1. Ga_Si substitutional defect near the SiO2/GaN interface, polar-face model, 1.3 Å from the N-face GaN (000-1) interface (interface 2) into the amorphous SiO2, bonded to 1 N + 3 O: HSE (remark: one site in one model; involves a charge at which the stack's own anions bond to each other; this method missed its lab check) transition level above valence band of GaN (+1/-1) 1.14 eV, transition level below conduction band of GaN (+1/-1) 2.07 eV, transition level above valence band of amorphous SiO2 (+1/-1) 2.19 eV, transition level below conduction band of amorphous SiO2 (+1/-1) 5.28 eV
2. near-interface H interstitial at Al2SiO5 on GaN(0001), Al2SiO5/GaN(000-1) (N face) interface 2, 5.1 Å into the GaN, 1 N bonded at q = +1, 3 Ga bonded at q = -1: HSE (remark: one site in one model; this method missed its lab check) transition level above valence band of GaN (+1/-1) 3.20 eV, transition level below conduction band of GaN (+1/-1) 0.01 eV, transition level above valence band of amorphous Al2SiO5 (+1/-1) 4.15 eV, transition level below conduction band of amorphous Al2SiO5 (+1/-1) 1.57 eV
3. near-interface H interstitial at Si3N4 on GaN(1-100), on the a-Si3N4 side, 1.3 Å from interface 2, bonds: 1 N at charge +1, 1 Si at charge -1: HSE (remark: one site in one model; one charge is only metastable; the H stays a proton, with its electrons on the stack's own atoms; its depth differs with its charge; this method missed its lab check) transition level above valence band of GaN (+1/0) 5.12 eV, transition level below conduction band of GaN (+1/0) -1.91 eV, transition level above valence band of amorphous Si3N4 (+1/0) 4.12 eV, transition level below conduction band of amorphous Si3N4 (+1/0) 0.32 eV
4. an N vacancy with added 2 H near the interface of Al2O3 on GaN(0001), 4.1 Å into the GaN from interface 1, the Ga face, (0001), of GaN against Al2O3: r²SCAN (remark: one site in one model; one charge is only metastable; the same calculation in HSE06 missed its lab check) transition level above valence band of GaN (+2/+1) -0.58 eV, transition level above valence band of GaN (+1/0) 2.66 eV, transition level above valence band of GaN (+1/-1) 2.55 eV, transition level above valence band of GaN (0/-1) 2.44 eV